Simulation summary

Compound & Symmetry & System & Theory & Remark & Result \\
\hline
LiEuH3 & Pm-3m & - & N12 & - & density of electronic states g(E) within roughly 0.4 eV on either side of the Fermi level 0.686 states/eV per atom; spin polarization around the Fermi energy 99.16 %; maximum spin magnetic moment on a single atom 6.700 μ_B \\
tetragonal NbMo intermetallic & No. 129 & (100) surface, 4.5 Å thin film & vdW-DF3-opt2 & doubtful: it includes the strain energy of another functional's geometry & γ$_{surf}$ 2.78 J m⁻² \\
monoclinic Y$_{4}$BiAs$_{2}$Se & No. 10 & - & r2SCAN-L & - & density of electronic states g(E) within roughly 0.4 eV on either side of the Fermi level 0.281 states/eV per atom \\
hexagonal RbBrCl$_{2}$ & No. 194 & substitutional Se on the Br site, substitution level 1/8 & MACE-MPA-0 (machine-learned potential) & - & substitution energy E$_{sub}$ 0.68 eV \\
KTlO & C2/m & - & MACE-MPA-0 (machine-learned potential) & - & E$_{form}$ -1.06 eV per atom \\
Na2BaSiSe4 & I-42m & (100) surface, 3.7 Å film & r²SCAN & - & calculated band gap 2.24 eV \\
orthorhombic Li$_{2}$RaGeTe$_{2}$Se$_{2}$ & No. 42 & - & LAK & doubtful: it includes the strain energy of another functional's geometry & E$_{form}$ -1.08 eV per atom \\
monoclinic magnesium tin telluride (MgSn$_{4}$Te$_{5}$) & No. 12 & neutral Sn-site vacancy (site 1 of 2), 30-atom host supercell, chemical potentials taken from the elemental phases & r2SCAN+rVV10+SOC & doubtful: it includes the strain energy of another functional's geometry & E$_{f}$ 0.63 eV \\
orthorhombic Fe$_{2}$Pd$_{6}$Cu intermetallic & No. 69 & (100) surface, 3.9 Å thin film & HSE & - & density of electronic states g(E) within roughly 0.2 eV on either side of the Fermi level 0.357 states/eV per atom; spin polarization around the Fermi energy -14.50 %; maximum spin magnetic moment on a single atom 3.720 μ_B \\
LaY3PtCu3 & Pmm2 & - & vdW-DF2 & - & cell volume per atom 23.9 Å^3/atom \\
tetragonal LaZn$_{3}$Al intermetallic & No. 107 & (100) surface, 6.5 Å thin film & SevenNet-l3i5 (machine-learned potential) & - & γ$_{surf}$ 0.87 J m⁻² \\
orthorhombic barium zinc germanide (Ba$_{4}$Zn$_{3}$Ge) & No. 25 & - & r²SCAN & - & lattice constant a 4.592 Å; cell parameter along the b axis 5.224 Å; c 11.41 Å \\
orthorhombic HfTi$_{2}$SiO$_{8}$ & No. 44 & - & HSE & - & calculated largest energy gap near the Fermi level 3.375 eV; calculated energy separation between the highest filled and lowest empty states 3.375 eV \\
tetragonal RhPt$_{2}$Zn intermetallic & No. 139 & (100) surface, 3.8 Å thin film & r²SCAN & - & γ$_{surf}$ 2.01 J m⁻² \\
Mg$_{2}$Zn$_{3}$Al$_{2}$ intermetallic & - & film, in (010) orientation,, around 10 Å in thickness, indices relative to the ordered structure's axes, outermost Mg exchanged for Ag & HSE & doubtful & WF 4.35 eV \\
hexagonal Y$_{3}$PtPd$_{2}$Sn$_{3}$ intermetallic & No. 189 & (10$\bar{1}$0) surface, 12.9 Å thin film & r²SCAN & - & calculated band gap 0.00 eV \\
rhombohedral Ba$_{6}$IrPt intermetallic & No. 148 & (11$\bar{2}$0) surface, 11.4 Å thin film & optB88-vdW & - & WF 2.39 eV \\
AlB2-type MgB2 & P6/mmm & - & HISS & - & density of electronic states g(E) within roughly 0.4 eV on either side of the Fermi level 0.152 states/eV per atom \\
tetragonal Ba$_{3}$MgAg$_{2}$ intermetallic & No. 123 & substitutional Cu on the Ag site, substitution level 1/8 & r2SCAN+SOC & - & density of electronic states g(E) within roughly 0.4 eV on either side of the Fermi level 0.865 states/eV per atom \\
orthorhombic TiPt$_{2}$Ga intermetallic & No. 59 & neutral Ga-site vacancy, periodic cell with 32 atoms & r²SCAN & - & density of electronic states g(E) within roughly 0.4 eV on either side of the Fermi level 0.491 states/eV per atom \\
β-TaNO(110) slab & No. 14 & 10.5 Å thin film & LDA & doubtful: it includes the strain energy of another functional's geometry & γ$_{surf}$ 2.18 J m⁻² \\
tetragonal barium palladium zinc antimonide (BaPdZnSb$_{2}$) & No. 129 & (110) surface, 7.1 Å thin film & HSE & - & density of electronic states g(E) within roughly 0.2 eV on either side of the Fermi level 0.305 states/eV per atom \\
Hf9In2Al & P4/mmm & neutral In vacancy, 24-atom cell & r2SCAN+SOC & - & density of electronic states g(E) within roughly 0.4 eV on either side of the Fermi level 0.874 states/eV per atom \\
cubic Ir$_{7}$Zn intermetallic & No. 225 & neutral Zn-site vacancy, periodic cell with 32 atoms & HSE & - & density of electronic states g(E) within roughly 0.4 eV on either side of the Fermi level 0.619 states/eV per atom \\